r2SCAN+D3(BJ) predicts that a neutral V<sub>O</sub> center in monoclinic NbOBrI<sub>2</sub> (C2) (cell size N<sub>atoms</sub> = 30) (remark: doubtful: differences from other cells or methods may come from unequal k-meshes, smearings or other settings) has a maximum local spin moment of 0.298 μ_B.

HSE06 hybrid DFT gives orthorhombic Ca<sub>4</sub>FePtO<sub>8</sub> (calcium iron platinum oxide) (Cmmm) a maximum local spin moment of 3.527 μ_B.

r2SCAN+rVV10 predicts that the (110) surface of MgMnF4 (C2/c) (9.2 Å film) has a maximum local spin moment of 4.445 μ_B.

HSE06 hybrid DFT predicts that a Pb<sub>Tl</sub> center in tetragonal KTlTe<sub>2</sub> (potassium thallium telluride) (I4/mcm) (1 of 8 replaced) has a maximum local spin moment of 0.105 μ_B.

r2SCAN+rVV10 predicts that tetragonal copper iron selenide (P-42m) has a maximum local spin moment of 3.439 μ_B.

HISS gives triclinic Cd<sub>2</sub>CuP<sub>2</sub>O<sub>8</sub> (P-1) a maximum local spin moment of 0.801 μ_B.

r2SCAN meta-GGA predicts that a (100) slab of tetragonal VNbO<sub>4</sub> (vanadium niobium oxide) (P-42<sub>1</sub>m) (4.7 Å slab) has a maximum local spin moment of 1.815 μ_B.

r2SCAN meta-GGA predicts that a (100) slab of orthorhombic YMoO<sub>3</sub> (yttrium molybdenum oxide) (Pnma) (11.8 Å slab) (remark: not the ground state) has a maximum local spin moment of 1.859 μ_B.

PBEsol+SOC gives the (001) surface of NiSiO3 (C2/c) (4.9 Å film) a maximum local spin moment of 1.611 μ_B and a magnitude of the largest atomic orbital magnetic moment of 0.233 μ_B.

HSEsol gives cubic Mn<sub>4</sub>CuS<sub>8</sub> (manganese copper sulfide) (F-43m) (remark: not the ground state) a maximum local spin moment of 3.657 μ_B.

r2SCAN+D3(BJ)-ATM gives cubic Ba₂IrZnO₆ (Fm-3m, No. 225) (remark: not the ground state) a maximum local spin moment of 1.313 μ_B.

r2SCAN meta-GGA gives a neutral V<sub>C</sub> center in rhombohedral CsCO<sub>3</sub> (R-3c) (cell size N<sub>atoms</sub> = 40) a maximum local spin moment of 0.241 μ_B.